Simulation summary

DFT-PBE predicts that alpha-GaF<sub>3</sub> (remark: without LO-TO splitting) has a highest optical phonon frequency at Γ of 622 cm⁻¹.
MACE-MPA-0 (machine-learned potential) gives tetragonal Na<sub>2</sub>MgPbO<sub>4</sub> (space group I-4m2) (P = 3 GPa) a bulk modulus B of 93 GPa.